First-principles data

1. C interstitial near the nitrided SiO2/4H-SiC interface on the polar faces, 0.6 Å into the amorphous SiO2 from interface 2, the C face, (000-1), of 4H-SiC against nitrided SiO2, bonded to 1 N + 1 O + 1 Si at charge +2, bonded to 1 N + 1 O + 2 Si at charge -2: r2SCAN (remark: one site in one model; one charge is only metastable; its depth differs with its charge; the same calculation in HSE06 missed its lab check) thermodynamic charge-state transition energy (+2/+1) measured from the valence band top of 4H-SiC -0.27 eV